Simulation summary

Within r2SCAN, rhombohedral yttrium bismuth chloride (YBiCl₆) (space group R3) is found to have a shear modulus of 4 GPa and a modulus of elasticity of 10 GPa.

orthorhombic cesium copper aluminum telluride (CsCuAl₂Te₄) (space group Ama2) was studied in r2SCAN+rVV10, where its average volume per atom equals 32.9 A^3/atom.